Calculated properties

compound; system; theory; remark; shortest W-W bond distance [Å]; maximum W–W bond length [Å]; distance from surface W to the bonded Sn atom of the adsorbate [Å]
bare (110)-oriented tungsten surface; "surface W atom (bonded to 10 W, and to Sn of the adsorbate; level with the adsorbate-free surface's top heavy atom) beside intact adsorbed Sn(NMe2)4, adsorption density 0.88 nm⁻²"; r²SCAN+rVV10; at best metastable, as a reacted form is lower; 2.65; 3.22; 3.40